DFT results

(100)-oriented tetragonal Ga₂KZn₂ surface (P4/nmm, No. 129), 6.7 Å film; DFT (LDA); workfunction: 3.08 eV
indium antimonide (InSb), (110) surface slab, about 9 Å thick, with N for the outermost Sb; DFT-PBEsol; workfunction: 4.59 eV
PdAg2 (C2/m), (100) surface, 6.9 Å film; DFT-PBE; workfunction: 4.69 eV
TiTaAl4 (Amm2), (010) surface, 5.9 Å film; DFT (LDA); workfunction: 4.47 eV
MnP-type NiSi (Pnma), (001) surface, 13.7 Å film; DFT (LDA); workfunction: 4.64 eV [experiment: NiSi (Pnma): work function 4.84 eV (approximate value)]
(11-20)-oriented trigonal Bi₃SSe₂ surface (P-3m1, No. 164), 4.5 Å film; DFT-PBEsol; workfunction: 3.65 eV
(11-20)-oriented trigonal CCrMoN surface (P3m1, No. 156), 7.0 Å film; DFT-PBE (remark: doubtful); workfunction: 4.17 eV
(11-20)-oriented trigonal PdSeTe surface (P3m1, No. 156), 3.9 Å film; DFT-PBEsol (remark: doubtful); workfunction: 4.19 eV
Ni₂V, (001) surface slab, about 8 Å thick, with Ag for the outermost Ni; DFT-PBEsol; workfunction: 4.50 eV
monoclinic NbS₂Te₂Zr (P2/m, No. 10), 2D form, 1 layer; optB88-vdW; workfunction: 4.92 eV
(100)-oriented monoclinic GeNi₂Si surface (P2₁, No. 4), 13.7 Å film; DFT-PBE; workfunction: 4.56 eV
ZrTiSi4 (P21/m), (010) surface, 7.3 Å film; DFT-PBE; workfunction: 4.35 eV
BaN2 (C2/c), (010) surface, 6.5 Å film; DFT-PBEsol; workfunction: 2.02 eV
TlGaSeTe (P-3m1), sheet, 3 layers; PBE+D3(BJ) (remark: doubtful); workfunction: 4.76 eV
(100)-oriented tetragonal SiTiY surface (P4/nmm, No. 129), 8.1 Å film; DFT-r2SCAN (remark: doubtful); workfunction: 3.46 eV
Pt2GeSi (Pmn21), (100) surface, 3.6 Å film; DFT-PBEsol; workfunction: 4.87 eV